DFT results

Formula  Space group  Theory  Result
rhombohedral Ca₂BiAt  R-3m  r²SCAN + spin-orbit coupling  VB spin splitting 0.00 meV; α (VB spin splitting) 0.00 eV Å; spin-orbit-induced spin splitting in the conduction band 0.00 meV; conduction-band spin-splitting constant α 0.00 eV Å
Rb3AgMo2O8  P-3m1  r²SCAN + spin-orbit coupling  VB spin splitting 0.00 meV; α (VB spin splitting) 0.00 eV Å; spin-orbit-induced spin splitting in the conduction band 0.00 meV; conduction-band spin-splitting constant α 0.00 eV Å
orthorhombic CsTeF₅  Pnma  r²SCAN + spin-orbit coupling  VB spin splitting 0.00 meV; α (VB spin splitting) 0.00 eV Å; spin-orbit-induced spin splitting in the conduction band 0.00 meV; conduction-band spin-splitting constant α 0.00 eV Å
tetragonal CsRb₂HgH₅  I4/mcm  r²SCAN + spin-orbit coupling  VB spin splitting 0.00 meV; α (VB spin splitting) 0.00 eV Å; spin-orbit-induced spin splitting in the conduction band 0.00 meV; conduction-band spin-splitting constant α 0.00 eV Å
C7H6K3N3O4PbS3  P21/m  r²SCAN + spin-orbit coupling  VB spin splitting 0.00 meV; α (VB spin splitting) 0.00 eV Å; spin-orbit-induced spin splitting in the conduction band 0.00 meV; conduction-band spin-splitting constant α 0.00 eV Å
orthorhombic Sr₆Br₇Cl₅  Amm2  r²SCAN + spin-orbit coupling  VB spin splitting 0.00 meV; spin-orbit-induced spin splitting in the conduction band 0.00 meV
monoclinic Ba₂BiSbO₆  C2/m  r²SCAN + spin-orbit coupling  VB spin splitting 0.00 meV; α (VB spin splitting) 0.00 eV Å; spin-orbit-induced spin splitting in the conduction band 0.00 meV; conduction-band spin-splitting constant α 0.00 eV Å
monoclinic SrAl₂SiS₆  C2/c  r²SCAN + spin-orbit coupling  VB spin splitting 0.00 meV; α (VB spin splitting) 0.00 eV Å; spin-orbit-induced spin splitting in the conduction band 0.00 meV; conduction-band spin-splitting constant α 0.00 eV Å
monoclinic Sr₂LaPaO₆  P2₁/c  r²SCAN + spin-orbit coupling  VB spin splitting 0.00 meV; α (VB spin splitting) 0.00 eV Å; spin-orbit-induced spin splitting in the conduction band 0.00 meV; conduction-band spin-splitting constant α 0.00 eV Å
Na3In3TeS8  R-3m  r²SCAN + spin-orbit coupling  VB spin splitting 0.00 meV; α (VB spin splitting) 0.00 eV Å; spin-orbit-induced spin splitting in the conduction band 0.00 meV; conduction-band spin-splitting constant α 0.00 eV Å
C2H9Ag2N2S3Sb  Pc  r²SCAN + spin-orbit coupling  VB spin splitting 8 meV; spin-orbit-induced spin splitting in the conduction band 25 meV
tetragonal ordered Hg₀.₈Cd₀.₂F₂  I4/m  r²SCAN + spin-orbit coupling  VB spin splitting 0.00 meV; α (VB spin splitting) 0.00 eV Å; spin-orbit-induced spin splitting in the conduction band 0.00 meV; conduction-band spin-splitting constant α 0.00 eV Å